First-principles data

compound, space group, case, method, remark, result
Mn3Pt, Pm-3m, "As substituting for Mn, 1 in 24", DFT (PBEsol), doubtful, average DOS within approximately ±0.4 eV of the Fermi level 0.787 states/eV per atom; spin polarisation in the vicinity of the Fermi level -9.77 %; highest spin magnetic moment among all atomic sites 2.896 μ_B
orthorhombic InZn₄Pt₃Sr₂, "C222, No. 21", "Ni on the Zn site (NiZn) (site 1 of 3), 1 of 12 replaced", r2SCAN meta-GGA, -, energy of substitution 1.2 eV
trigonal GaInCaF₆, "P312, No. 149", "neutral Li interstitial defect (Liᵢ), 27-atom cell, μi = μi(pure element)", r2SCAN+rVV10, -, formation energy -1.6 eV
tetragonal magnesium germanium phosphide, "I4̄2d, No. 122", "Mn on the Ge site (MnGe), 1 of 8 replaced", TM, -, total spin moment per cell 3.004 μ_B; highest spin magnetic moment among all atomic sites 3.003 μ_B